Computed values

At the HSE06+D3(BJ) level, ordered SnTe1.5S0.5 [Fmm2, no. 42] shows a ΔH_mix relative to SnS2 (P42/nmc) and SnTe2 (P42/nmc) of 22.58 meV per atom.